Calculated properties

crystal	space group	method	volume [Å³/atom]
SrWF6	R-3, no. 148	r2SCAN+U	17.5
Ca3Ni4Ge4	I-43m, no. 217	r2SCAN	17.6
Ni3CuSi6	R-3m	r2SCAN	13.1
BaCm(CO3)2F	R-3m, no. 166	r2SCAN	12.6
SrAg2ZnSn	Imm2	r2SCAN	23.4
Sr3SeO6	R-3	r2SCAN	13.8
Rh4Pt3Cu	C2/m, no. 12	r2SCAN	14.1
Ac4Rh3	C2/m	r2SCAN	31.5
Mg2ZrIr2	Cmmm, no. 65	r2SCAN	18.6
LaAu2GeSi	I4mm	r2SCAN	20.3
La2PtSe	P6_3/mmc, no. 194	r2SCAN+rVV10	28.4
Pd4Pt2Ga	P1, no. 1	r2SCAN	14.9